## InGaZnO4 (amorphous, low density, 5.24 g/cm³), In atom (with a share of the trapped electrons; neighbours O at 2.10, 2.12, 2.16 and 2.27 Å; nearest metal In at 2.67 Å; 4.92 Å from the defect) at interstitial H (charge -1; as a hydroxyl; nearest metals Ga at 2.6 Å, In at 2.7 Å, In at 2.7 Å, In at 2.9 Å and Zn at 3.0 Å)
LAK ΔSCF on r2SCAN geometries results
remark: not checked against measurements; a learned potential made the glass; metals trap two of the electrons, and in HSE06 such forms are almost never as stable as charge +1; includes a lasting rearrangement of the glass; without the cell's charged background, about 0.2 eV higher per unit of positive charge
XPS chemical shift ΔEb of the In 3d level relative to its mean in the defect-free film: -0.61 eV